{"compound": "*CH₃N → *CH₂N + *H on the Hf/N-terminated HfN(100) facet", "method": "harmonic transition-state theory on r²SCAN+rVV10//rev-vdW-DF2", "remark": "the same calculation in rev-vdW-DF2 missed its lab check on barriers; the program warned about an electronic state", "log10(k_1/s⁻¹), forward step, T = 200 °C": 8.4, "log10(k_1/s⁻¹), forward step, T = 300 °C": 9.0, "log10(k_1/s⁻¹), forward step, T = 400 °C": 9.5, "log₁₀(k_−1/s⁻¹), reverse step, per site with θ = 1 for each reacting adsorbate, T = 300 °C": 7.9}
{"compound": "oxygen interstitial defect in amorphous In-Ga-Zn oxide of metal composition In:Ga:Zn = 4:1:1", "system": "where, in charge state 0, a peroxide bond joins an O lying 2.16 and 2.18 Å from two In atoms to an O lying 2.07 Å from Zn and 2.32 and 2.40 Å from two In atoms", "method": "HSE06", "remark": "a learned potential made the glass; not checked against measurements, and a related check on crystals missed; a single hole may be bound too weakly; one site in one model", "charge-state transition level (0/-1) under the CBM [eV]": 0.49, "charge-state transition level (-1/-2) under the CBM [eV]": 1.34, "charge-state transition level (0/-1) referenced to the VBM [eV]": 1.87, "charge-state transition level (-1/-2) referenced to the VBM [eV]": 1.02}
{"compound": "alpha-Al2O3", "space_group": "R-3c", "system": "Mn on Al's site, charge -1, 5 unpaired electrons, no free-carrier scattering, 1e20 defects/cm³, averaged over directions", "method": "PBEsol (partly with r²SCAN force constants) + T-matrix and Boltzmann transport", "remark": "the same calculation in r2SCAN missed its lab check on dopants that give free carriers; the defect's scattering is probably a little low; leaves out scattering by the defect's spin or reorientation", "LTC at 300 K with the defect modelled solely by changes in interatomic force constants [W/(m·K)]": 32.6}
{"compound": "Si", "system": "B substitutional (BSi), charge state -1, free-carrier scattering neglected, defect concentration 1 × 10²⁰ cm⁻³", "method": "PBEsol (partly with r²SCAN force constants) + T-matrix and Boltzmann transport", "remark": "the same calculation in r2SCAN missed its lab check on dopants that give free carriers", "lattice thermal conductivity κ_L at 300 K in the mass-only approximation for defect scattering [W/(m·K)]": 119, "LTC at 300 K with the defect modelled solely by changes in interatomic force constants [W/(m·K)]": 115}
{"compound": "gas-phase reaction Si(nPr)(OMe)3 + H2O → Si(nPr)(OH)(OMe)2 + MeOH", "method": "transition-state theory on CCSD(T)//PBE0-D3(BJ)", "remark": "not checked against measurements; the barrier from the reactants' complex may be much higher", "log10(k_obs/s⁻¹) under pseudo-first-order conditions, 100 Pa co-reactant, 200 °C": -10.4, "log10(k_obs/s⁻¹) under pseudo-first-order conditions, 100 Pa co-reactant, 300 °C": -8.3, "log10(k_obs/s⁻¹) under pseudo-first-order conditions, 100 Pa co-reactant, 400 °C": -6.8}
{"compound": "homogeneous gas-phase silylation step RuF₅ + Si₂H₆ → Ru(SiH₃)F₄ + SiH₃F", "method": "PW6B95-D3(BJ)//ωB97X-D3(BJ)", "remark": "not checked against measurements; spin-contaminated; a species has a lower, rearranged form; a species is a high-lying doublet, not what would really form", "ΔH_rxn at 298 K [kJ mol⁻¹]": -241.5}
{"compound": "surface-bound CoH(PF₃)₂ on silicon-terminated CoSi₂(111)", "method": "optB88-vdW//rev-vdW-DF2", "remark": "the same calculation in rev-vdW-DF2 missed its lab check", "formation energy relative to Co(s), HF(g), PH₃(g) and H₂(g) [eV]": -5.48}
{"compound": "hydrogen-passivated Ge(100)-2×1 surface with a single H on every dimer atom", "system": "Hf atom (in C6H18HfN3; bonded to 3 N, and to Ge of the surface) of the adsorbed product of the step Ge-H* + Hf(NMe2)4 → Ge-Hf(NMe2)3* + HNMe2, adsorbate coverage of 0.78 per nm²", "method": "HSE06 ΔSCF on r²SCAN+rVV10 geometries", "remark": "its lab check passed, but had no case like this; its calibration, in a metal, may not carry over; the product may have lower forms; less sure, as electrons probably drifted into a level that the hole pulls down; less sure for a transition metal in a compound", "Hf 4f7/2 binding energy (referenced to the vacuum level of the adsorbate-free surface, calibrated to one measured line) [eV]": 19.97}
{"compound": "6-layer stack of H-MoTe2 in AbA BcB CaC AbA BcB CaC stacking", "system": "stacking listed bottom to top, anions in uppercase", "method": "LDA", "remark": "not checked against measurements", "cell parameter a (kept at the isolated-layer value) [angstrom]": 3.465, "electrostatic potential jump from the vacuum below to the vacuum above [mV]": -346.4, "vertical 2D polarization (up is positive) [pC/m]": -3.067}
{"compound": "bare Ru(0001)", "system": "reaction TiCl4 → TiCl3* + Cl* at a full inhibitor layer of bis(dimethylamino)dimethylsilane (bound by SiMe2(NMe2)2 → SiC6H17N2* + ½ H2; 1.9 per nm²), less one molecule per cell,, 1.57 nm² cell, gas at 10 Pa", "method": "transition-state theory on r²SCAN+rVV10", "remark": "not checked against measurements; with estimated vibrations", "Arrhenius parameter E_a for the rate constant from the adsorbed state at 250 °C [eV]": 0.17, "log10(A / s⁻¹) for the reaction from the adsorbed state at 250 °C": 13.1, "log10[k(250 °C)/s⁻¹] for the adsorbed precursor state reacting": 11.5, "log10 of the rate constant of the reverse reaction in s⁻¹ at 250 °C": 9.6, "log10 of the gross forward rate per site in s⁻¹ at 250 °C, not corrected for the reverse reaction": 4.2}
{"compound": "non-crystalline In–Ga–Zn oxide with [In]:[Ga]:[Zn] = 1:3:2", "system": "O atom (neighbours Ga at 1.86 Å (which has 4 O), Ga at 1.88 Å (4 O), Ga at 2.20 Å (4 O); 2.91 Å from the defect) at an O vacancy holding one H (charge +1; as H on metal; the missing O was bonded to 1 In, 1 Ga and 1 Zn; nearest metals Zn at 1.7 Å, Ga at 2.0 Å, In at 2.6 Å, Ga at 3.1 Å and Ga at 3.2 Å)", "method": "HSE06 ΔSCF on r²SCAN geometries", "remark": "not checked against measurements; a learned potential made the glass; without the cell's charged background, about 0.2 eV higher per unit of positive charge", "O 1s chemical shift in binding energy, referenced to the average of all O sites in the defect-free film [eV]": 0.20}
{"compound": "quartz (SiO₂)", "space_group": "P3₂21", "system": "substitutional Zn on the Si site (ZnSi), charge -1, spin 1/2, about C2 symmetry, nucleus: O with 2 Si at 1.60 to 1.62 Å, 2.59 Å from the atom with the most spin, mean of 2 alike", "method": "HSE06", "isotropic ¹⁷O HFCC [MHz]": -5.44, "anisotropic ¹⁷O hyperfine coupling constant b (A∥ = a + 2b) [MHz]": -1.89, "¹⁷O C_Q [MHz]": -5.27, "quadrupole asymmetry parameter": 0.21, "integrated spin magnetization in the atom's Voronoi volume [electrons]": 0.010, "s-projected spin magnetization within the atom's PAW sphere [electrons]": 0.001}
{"compound": "bare W(110) surface", "system": "reaction [C2H5S]* + HfCl4 → Cl* + [C2H5S]HfCl3 at a full inhibitor layer of diethyl disulfide (bound by Et2S2 → 2 C2H5S*; 2.7 per nm²), 1.48 nm² supercell", "method": "r²SCAN+rVV10", "remark": "not checked against measurements", "reaction energy before product desorption, relative to the separated reactants [eV]": -0.37, "ΔE, separated reactants → separated products [eV]": 1.04}
{"compound": "H-covered Si₀.₅Ge₀.₅(100) surface (2×1, 1 H on each dimer atom)", "system": "etch step (*Si)2(*SiH)Ge(OH) + H2O(g) → (*Si)2Ge(OH)2 + *SiH2 (H2O breaking the Ge-Si dimer bond), cleavage of the 2.46 Å bond of the Ge initially coordinated by O at 1.81 Å and Si at 2.40, 2.42 and 2.46 Å, cell area 1.22 nm²", "method": "r²SCAN+rVV10", "remark": "one random arrangement of the alloy", "Δμ_z per cell (TS − initial surface, z pointing out of the surface) [e Å]": 0.30, "partial atomic charge (Hirshfeld) of the reacting Ge in the transition structure [e]": 0.26, "partial atomic charge (Hirshfeld) of the reacting Si in the transition structure [e]": -0.03, "partial atomic charge (Hirshfeld) of the reacting O in the transition structure [e]": -0.18, "partial atomic charge (Hirshfeld) of the reacting H in the transition structure [e]": 0.10, "shift in the cell's outward dipole moment in the adsorbed-product state, referenced to the surface before the step [e Å]": 0.09}
{"compound": "glassy InGaZnO₄", "system": "Ga atom (bonded to 4 O; 2.26 Å from the defect) at interstitial H (charge -1; as a hydroxyl; nearest metals Ga at 2.3 Å, Ga at 2.4 Å, Zn at 2.4 Å, In at 2.6 Å and Zn at 2.7 Å)", "method": "r2SCAN", "remark": "not checked against measurements; a learned potential made the glass; it may ionize in a larger cell; metals trap two of the electrons, and in HSE06 such forms are almost never as stable as charge +1; includes a lasting rearrangement of the glass; without the cell's charged background, about 0.2 eV higher per unit of positive charge; with the core hole its sign may differ", "initial-state Ga 1s core-level binding energy shift relative to the Ga average in the defect-free film [eV]": 0.08, "change in the atom's initial-state Ga 1s binding energy on introducing the defect [eV]": 0.15}
{"compound": "slab model of the orthorhombic Pca21 ZrO₂ (111) surface (free-standing, 5 cation layers)", "system": "polar axis along c, 5 H₂O adsorbed on each surface per 46 Å² cell", "method": "r²SCAN+rVV10", "remark": "not checked against measurements; includes the effect of the field from its faces' net charge", "excess stress per surface in the direction of the 7.17 Å cell edge (positive values tensile) [N/m]": -1.71, "excess stress per surface transverse to the 7.17 Å cell edge (positive values tensile) [N/m]": -0.49, "magnitude of the excess shear stress per face along the 7.17 Å cell edge [N/m]": 0.28}
{"compound": "hexagonal Co", "space_group": "P6₃/mmc", "system": "unsupported (101̄0) film with a thickness of 0.43 nm, made, atomic layers: 4, termination: Co (both surfaces), as-cut outer layer spacing: 0.71 Å", "method": "PBEsol", "remark": "this method missed its lab check on elements' work functions", "WF [eV]": 4.86}
{"compound": "surface-bound (CH₃)₃CN on silicon-terminated Mo₅Si₃(110)", "method": "r²SCAN+rVV10//rev-vdW-DF2", "remark": "the same calculation in rev-vdW-DF2 missed its lab check", "formation energy w.r.t. CH₄(g) + NH₃(g) + H₂(g) [eV]": 1.79}
{"compound": "surface-bound SiI₂ on silicon-terminated NbSi₂(101̄2)", "method": "rev-vdW-DF2", "remark": "this method missed its lab check on binding energies; the surface itself rearranges; some starts fell apart, so it may be short-lived", "harmonic ΔG_ads at 200 °C, 10 Pa [eV]": -1.07, "harmonic ΔG_ads at 300 °C, 10 Pa [eV]": -0.80, "harmonic ΔG_ads at 400 °C, 10 Pa [eV]": -0.53}
{"compound": "gas-phase reaction TiCp2Cl2 + HF → TiCpFCl2 + CpH", "method": "transition-state theory on r²SCAN-D4//PBE0-D3(BJ)", "remark": "not checked against measurements; the barrier from the reactants' complex may be much higher", "log10(k_obs/s⁻¹) under pseudo-first-order conditions, 100 Pa co-reactant, 200 °C": -7.9, "log10(k_obs/s⁻¹) under pseudo-first-order conditions, 100 Pa co-reactant, 300 °C": -6.1, "log10(k_obs/s⁻¹) under pseudo-first-order conditions, 100 Pa co-reactant, 400 °C": -4.7}
{"compound": "amorphous HfO₂ with 6.7 OH groups/nm²", "system": "F atom (bonded to Hf; accepting an H bond from O) of intact adsorbed HfF4, adsorbate coverage of 0.84 per nm²", "method": "r²SCAN ΔSCF on r²SCAN+rVV10 geometries", "remark": "not checked against measurements; one small patch, and a learned potential made the glass", "ΔBE(F 1s) vs. F bonded to Hf in HfF₄(g) [eV]": -3.29, "initial-state contribution to the F 1s core-level shift relative to F bonded to Hf in gas-phase HfF₄ [eV]": -1.74, "final-state relaxation contribution to the F 1s chemical shift from fluorine bonded to hafnium in the free HfF₄ molecule [eV]": -1.55}
{"compound": "Zn in place of one Mo atom 2.3 Å below the stepped Mo(321) surface", "method": "BEEF-vdW on rescaled rev-vdW-DF2 geometries", "remark": "the same calculation in rev-vdW-DF2 missed its lab check on pure metals", "E_sub (Zn replacing Mo, solid Zn and Mo as references) [eV]": 0.66, "E_seg (vs. equivalent site 4.0 Å deep, negative when this site is preferred) [eV]": 0.11}
{"compound": "reaction Al(CH3CH(CH2)CH3)(EtCp)* → Al(CH3CH(CH2)CH3)* + (EtCp)* on Al/Co-terminated CoAl(110)", "method": "rev-vdW-DF2", "Al-C bond length in the transition state (breaking bond) [angstrom]": 3.09, "magnitude of the TS imaginary frequency with the slab atoms held fixed [cm-1]": 79, "net Bader charge of the adsorbate at the transition state [e]": -0.07, "change in forward activation energy on including zero-point energy [eV]": -0.01}
{"compound": "gas-phase dissociation SiEtCl⁻ → SiEt + Cl⁻", "method": "ωB97M-V//ωB97X-D3(BJ)", "remark": "not checked against measurements", "energy change on dissociation at 0 K [eV]": 1.84}